Calculated properties

B1 YN
functional: r2SCAN meta-GGA
shear modulus: 129 GPa
Young's modulus: 308 GPa

LaBaSi2 in Cmcm
functional: r2SCAN meta-GGA
shear modulus: 33 GPa
Young's modulus: 79 GPa

ThSiTe in I4/mmm
functional: r²SCAN+rVV10
shear modulus: 47 GPa
Young's modulus: 119 GPa

Sc2O in I41/amd
functional: r2SCAN meta-GGA
shear modulus: 74 GPa
Young's modulus: 185 GPa